fluorinated (-111) face of monoclinic-phase HfO₂ carrying 18.3 fluorine atoms per square nanometer, surface Hf atom (bonded to 5 F and 2 O, and to N of the adsorbate; 1.1 Å below the adsorbate-free surface's top heavy atom) beside intact adsorbed Zr(NMe2)4, θ = 0.76 nm⁻² by r2SCAN+rVV10 (remark: the surface is metastable, as it has a lower form; a bond of the surface opens) -> length of the shortest hafnium–fluorine bond 2.01 Å, largest bonded Hf–F distance 2.23 Å, length of the shortest hafnium–oxygen bond 2.14 Å, largest bonded Hf–O distance 2.64 Å, interatomic distance of the Hf-N bond (substrate to adsorbate) 2.19 Å